Computed values

neutral complex [Ca(H<sub>2</sub>SiO<sub>4</sub>)(H<sub>2</sub>O)<sub>6</sub>] in water, capped octahedral, singlet, ligand bound by 1 O, protonated at O ×2; ligand, in any protonation state: silicate by ωB97M-V/SMD//B3LYP-D4 with no outer waters → IAO partial charge of Ca 1.77 e, partial charge of the coordinated H<sub>2</sub>SiO<sub>4</sub> group in the intrinsic atomic orbital basis -1.63 e, average net charge per water ligand from IAO population analysis -0.02 e, most positive H atomic charge (IAO) 0.428 e